Calculated properties

At the transition-state theory on r2SCAN+rVV10 level, the reaction [C2H3O2]* + Hf(NMe2)4 → NMe2* + [C2H3O2]Hf(NMe2)3 (Hf(NMe2)4 = tetrakis(dimethylamido)hafnium) at a full inhibitor layer of acetic acid (bound by AcOH + OH* → C2H3O2* + H2O; 3.4 per nm²) on amorphous SiO₂ with 4.1 OH/nm² (cell footprint 1.45 nm², gas pressure set to 10 Pa) (remark: not checked against measurements; one patch of a glass that a learned potential made; the slab has a lower form; with estimated vibrations) shows an Ea,des of the gaseous product at 250 °C (Arrhenius) of 0.90 eV, a log10(A_des / s⁻¹) for the gaseous product at 250 °C of 21.1 and a log10(k_des/s⁻¹) of the gaseous product at 250 °C of 12.4.